crystal, symmetry, functional, remark, Ti5Pd–Ti5Pt mixing energy (Cmmm endmembers as reference) [meV/atom]
monoclinic intermetallic Ti10PdPt, "C2/m, #12", rev-vdW-DF2, doubtful: it includes the strain energy of another functional's geometry, -2.028